Simulation summary

Ti3MoC4 (R-3m) / GFN1-xTB (tight binding) / G_Hill: 124.3 GPa / Young's modulus E in the Hill approximation: 315.9 GPa / single-crystal elastic constant C11: 406.8 GPa / single-crystal elastic constant C12: 148.5 GPa / single-crystal elastic constant C13: 150.0 GPa / single-crystal elastic constant C33: 358.9 GPa
Ag2ZnSiS4 (I-4, No. 82) / PET-OMat-S (machine-learned potential) / G_Hill: 20.72 GPa / Young's modulus E in the Hill approximation: 55.87 GPa / single-crystal elastic constant C11: 83.91 GPa / single-crystal elastic constant C12: 54.28 GPa / single-crystal elastic constant C13: 51.06 GPa / single-crystal elastic constant C33: 73.98 GPa
ordered Ba0.5Sr0.5SO3 (R-3, No. 148) / PBEsol / G_Hill: 14.09 GPa / Young's modulus E in the Hill approximation: 38.53 GPa / single-crystal elastic constant C11: 78.12 GPa / single-crystal elastic constant C12: 39.70 GPa / single-crystal elastic constant C13: 43.72 GPa / single-crystal elastic constant C33: 46.20 GPa
MgCd3Se4 (Cm) / r2SCAN / G_Hill: 15.44 GPa / Young's modulus E in the Hill approximation: 42.09 GPa / highest zone-center phonon frequency of the computed cell: 279.9 cm-1 / E_mix (ref. CdSe and MgSe, both P63mc): 2.821 meV per atom / Poisson's ratio (Voigt–Reuss–Hill average): 0.363 / longitudinal sound velocity vl (polycrystalline): 3.800 km/s
ReAlGe (rhenium aluminum germanide) (P4/nmm, No. 129) / PBEsol / G_Hill: 156.3 GPa / Young's modulus E in the Hill approximation: 374.4 GPa / single-crystal elastic constant C11: 372.8 GPa / single-crystal elastic constant C12: 129.5 GPa / single-crystal elastic constant C13: 113.3 GPa
CsClF (I4/mmm, No. 139) / PBEsol / G_Hill: 8.38 GPa / Young's modulus E in the Hill approximation: 22.12 GPa / single-crystal elastic constant C11: 28.64 GPa / single-crystal elastic constant C12: 16.37 GPa / single-crystal elastic constant C13: 11.11 GPa
ordered Mg0.5Zn0.5Se (R-3m, No. 166) / PET-MAD-S 1.6 (machine-learned potential) / G_Hill: 31.52 GPa / Young's modulus E in the Hill approximation: 82.42 GPa / single-crystal elastic constant C11: 120.8 GPa / single-crystal elastic constant C12: 51.88 GPa / single-crystal elastic constant C13: 41.67 GPa / single-crystal elastic constant C33: 130.1 GPa
CaCd2Ga2N4 (calcium cadmium gallium nitride) (Cm, No. 8) / PET-OMat-S (machine-learned potential) / G_Hill: 51.91 GPa / Young's modulus E in the Hill approximation: 133.8 GPa / Poisson's ratio (Voigt–Reuss–Hill average): 0.289 / longitudinal sound velocity vl (polycrystalline): 5.424 km/s / transverse wave speed cT in a polycrystalline solid: 2.954 km/s / Debye temperature ΘD from the average sound velocity: 404.3 K
Lu2YBiO6 (R3) / MACE-MPA-0+D3(BJ) (machine-learned potential) / G_Hill: 61.30 GPa / Young's modulus E in the Hill approximation: 160.5 GPa / single-crystal elastic constant C11: 248.8 GPa / single-crystal elastic constant C12: 130.0 GPa / single-crystal elastic constant C13: 91.63 GPa / single-crystal elastic constant C33: 172.5 GPa
ordered Sc0.4In0.4Al0.2N (R3m, No. 160) / PET-OMAD-S+D3(BJ) (machine-learned potential) / G_Hill: 117.8 GPa / Young's modulus E in the Hill approximation: 298.4 GPa / single-crystal elastic constant C11: 387.1 GPa / single-crystal elastic constant C12: 136.2 GPa / single-crystal elastic constant C13: 115.0 GPa / single-crystal elastic constant C33: 407.7 GPa
Hf3Ge3N8 (R-3m) / PBEsol / G_Hill: 115.2 GPa / Young's modulus E in the Hill approximation: 292.8 GPa / single-crystal elastic constant C11: 379.1 GPa / single-crystal elastic constant C12: 123.8 GPa / single-crystal elastic constant C13: 124.5 GPa / single-crystal elastic constant C33: 411.1 GPa
ZnTiF6 (Fm-3m) / PBEsol / G_Hill: 34.85 GPa / Young's modulus E in the Hill approximation: 92.82 GPa / single-crystal elastic constant C11: 191.3 GPa / single-crystal elastic constant C12: 42.33 GPa / single-crystal elastic constant C44: 19.79 GPa
VCr7 intermetallic (Pm-3, No. 200) / SevenNet-0 (machine-learned potential) / G_Hill: 59.96 GPa / Young's modulus E in the Hill approximation: 165.9 GPa / highest zone-center phonon frequency of the computed cell: 298.3 cm-1 / mixing energy relative to Cr and V in the Pm-3n structure: -55.46 meV per atom / Poisson's ratio (Voigt–Reuss–Hill average): 0.384 / longitudinal sound velocity vl (polycrystalline): 6.654 km/s
InPbI2Br (Cm, No. 8) / PET-MAD-S 1.6 (machine-learned potential) / G_Hill: 5.34 GPa / Young's modulus E in the Hill approximation: 13.38 GPa / Poisson's ratio (Voigt–Reuss–Hill average): 0.253 / longitudinal sound velocity vl (polycrystalline): 1.764 km/s / transverse wave speed cT in a polycrystalline solid: 1.015 km/s / Debye temperature ΘD from the average sound velocity: 96.53 K
NaLiZnGeSe4 (Pc, No. 7) / PBEsol / G_Hill: 10.63 GPa / Young's modulus E in the Hill approximation: 28.78 GPa / highest zone-center phonon frequency of the computed cell: 333.4 cm-1 / Poisson's ratio (Voigt–Reuss–Hill average): 0.354 / longitudinal sound velocity vl (polycrystalline): 3.435 km/s / transverse wave speed cT in a polycrystalline solid: 1.633 km/s
Ti2TaMo3 intermetallic (P2/m, No. 10) / EAM (force field) / G_Hill: 81.01 GPa / Young's modulus E in the Hill approximation: 212.0 GPa / Poisson's ratio (Voigt–Reuss–Hill average): 0.309 / longitudinal sound velocity vl (polycrystalline): 5.569 km/s / transverse wave speed cT in a polycrystalline solid: 2.930 km/s / Debye temperature ΘD from the average sound velocity: 382.7 K
Ga2SbBi (P-4m2, No. 115) / r2SCAN / G_Hill: 28.07 GPa / Young's modulus E in the Hill approximation: 70.33 GPa / single-crystal elastic constant C11: 88.62 GPa / single-crystal elastic constant C12: 19.08 GPa / single-crystal elastic constant C13: 34.16 GPa / single-crystal elastic constant C33: 74.75 GPa
Ge3Si11 (R3m, No. 160) / PET-OMat-S (machine-learned potential) / G_Hill: 57.30 GPa / Young's modulus E in the Hill approximation: 139.1 GPa / single-crystal elastic constant C11: 165.4 GPa / single-crystal elastic constant C12: 43.68 GPa / single-crystal elastic constant C13: 34.16 GPa / single-crystal elastic constant C33: 173.8 GPa
Au2In7Sn intermetallic (P1, No. 1) / PET-OMat-S (machine-learned potential) / G_Hill: 8.71 GPa / Young's modulus E in the Hill approximation: 24.65 GPa / highest zone-center phonon frequency of the computed cell: 126.7 cm-1 / E_mix (ref. AuSn4 and AuIn4, both Ccce): -4.007 meV per atom / Poisson's ratio (Voigt–Reuss–Hill average): 0.415 / longitudinal sound velocity vl (polycrystalline): 2.669 km/s
LaAg5F8 (I-4m2) / PBEsol / G_Hill: 9.81 GPa / Young's modulus E in the Hill approximation: 28.16 GPa / single-crystal elastic constant C11: 77.17 GPa / single-crystal elastic constant C12: 58.41 GPa / single-crystal elastic constant C13: 72.65 GPa
HfV2Al4 intermetallic (I4/mmm, No. 139) / PET-OMAD-S (machine-learned potential) / G_Hill: 81.93 GPa / Young's modulus E in the Hill approximation: 201.2 GPa / single-crystal elastic constant C11: 220.9 GPa / single-crystal elastic constant C12: 96.71 GPa / single-crystal elastic constant C13: 64.43 GPa / single-crystal elastic constant C33: 219.8 GPa
YAgSe2 (yttrium silver selenide) (Pmm2, No. 25) / PBEsol / G_Hill: 24.19 GPa / Young's modulus E in the Hill approximation: 63.56 GPa / Poisson's ratio (Voigt–Reuss–Hill average): 0.314 / longitudinal sound velocity vl (polycrystalline): 3.694 km/s / transverse wave speed cT in a polycrystalline solid: 1.925 km/s / Debye temperature ΘD from the average sound velocity: 226.9 K
Pd4Si (palladium silicide) (Cmmm, No. 65) / PET-MAD-S 1.6 (machine-learned potential) / G_Hill: 52.30 GPa / Young's modulus E in the Hill approximation: 140.9 GPa / Poisson's ratio (Voigt–Reuss–Hill average): 0.347 / longitudinal sound velocity vl (polycrystalline): 4.747 km/s / transverse wave speed cT in a polycrystalline solid: 2.296 km/s / Debye temperature ΘD from the average sound velocity: 310.2 K [measured: Pd4Si (amorphous): shear modulus 35.5 GPa (293 K), Young's modulus 87 GPa, Poisson's ratio 0.416 (293 K)]
CsRbNaP (cesium rubidium sodium phosphide) (P6_3mc, No. 186) / PBEsol / G_Hill: 7.40 GPa / Young's modulus E in the Hill approximation: 18.40 GPa / highest zone-center phonon frequency of the computed cell: 173.4 cm-1 / E_mix (ref. Rb2NaP and Cs2NaP, both P63/mmc): 6.650 meV per atom / Poisson's ratio (Voigt–Reuss–Hill average): 0.243 / longitudinal sound velocity vl (polycrystalline): 2.604 km/s